Computed values

compound & space group & case & theory & remark & result \\
\hline
ordered BiSBr0.75Cl0.25 & Pm & - & PBE+D3(BJ) & - & cell volume per atom 26.4 Å^3/atom \\
GeSi5 & P2/m & - & GGA-PBEsol & - & avg. distance from Ge to its 4 NNs 2.408 Å \\
Fe3Ni2 & Immm & (001) slab, 6.7-Å-thick slab & GGA-PBE & - & net magnetization 1.90 μB per atom \\
thallous iodide & - & thin (110)-oriented layer, approximately 15 Å thick, with Rb on the outermost Tl sites & HSE06@PBE & - & calculated bandgap energy 2.40 eV \\
copper gallium ditelluride & R-3m & (11-20) slab, 4.0-Å-thick slab & GGA-PBE & - & electron affinity χ 3.85 eV \\
ordered Hf0.5Zr0.5O2 & I41/a & neutral hafnium vacancy (VHf), relative to the pure elements, supercell of 24 atoms & MACE-MPA-0 (machine-learned potential) & - & energy of formation 15.89 eV \\
pyrite-type PtSb2 & Pa-3 & neutral Sb-on-Pt antisite, 24-atom cell, Sb-rich & SevenNet-0 (machine-learned potential) & - & energy of formation 0.40 eV \\
PdSeS & Pca21 & (010) slab, 11.7-Å-thick slab & GGA-PBEsol & - & ionization potential 4.46 eV \\
Sr2SnBiP2 & P4mm & - & r²SCAN & - & elastic tensor component C44 16.03 GPa \\
Ge3Si5 & P3m1 & neutral Si vacancy (site 5 of 5), 32-atom cell, Si-rich & SevenNet-l3i5 (machine-learned potential) & - & energy of formation 1.85 eV \\
monoclinic cobalt diarsenide & - & (010) slab, 5.8-Å-thick slab & GGA-PBEsol & - & ionization potential 4.91 eV \\
CoNiSi4 & I41/amd & (110) slab, 7.6-Å-thick slab & GGA-PBEsol & - & surface energy 1.78 J/m^2 \\
wolframite nickel(II) tungstate & - & (001) slab, 4.9-Å-thick slab & PBEsol+U & not the ground state & maximum local spin moment 1.724 μ_B \\
LiBiHfTiO6 & R3 & - & SevenNet-l3i5 (machine-learned potential) & doubtful: the cell and its end members may not have kept one structure & LiBiTi2O6–LiBiHf2O6 mixing energy (R3 endmembers as reference) 11.94 meV per atom \\
SnPtS4 & Imma & (110) slab, 10.2-Å-thick slab & GGA-PBEsol & - & surface energy 0.61 J/m^2 \\
AlOF & Pmmn & sheet, 1 layer & PBEsol+D3(BJ) & - & calculated bandgap energy 5.72 eV \\
TaNbO5 & C2/m & - & GGA-PBE & - & cell parameter a 7.728 Å; lattice constant b 7.767 Å; lattice constant c 6.875 Å \\
PtNiGeSi & P21/m & - & PW91 & doubtful: it includes the strain energy of another functional's geometry & E_f -0.47 eV/atom \\
SnC7 & P-43m & antimony replacing tin (SbSn), 1 of 4 replaced & PW91 & - & calculated largest spacing between adjacent energy levels near the Fermi level 0.992 eV; calculated HOMO-LUMO gap 0.000 eV \\
ordered In0.2Ga0.8P & R3m & (11-20) slab, 7.8-Å-thick slab & GGA-PBEsol & - & calculated lowest direct bandgap 1.581 eV \\
SnSeO4 & - & sheet & optB88-vdW & - & ionization potential 8.15 eV \\
AgAl4 & C2/m & (100) slab, 4.1-Å-thick slab & GGA-PBEsol & - & density of states within about 0.2 eV of the Fermi energy 0.407 states/eV per atom \\
2H-molybdenum(IV) selenide & - & neutral molybdenum-on-selenium antisite (MoSe), +3.6% biaxial (0001) strain, 24-atom supercell, Mo-rich conditions & rev-vdW-DF2 & - & energy of formation 4.07 eV \\
Pd3B & Pnma & (001) surface, 12.1 Å film & GGA-PBEsol & - & surface energy 1.67 J/m^2 \\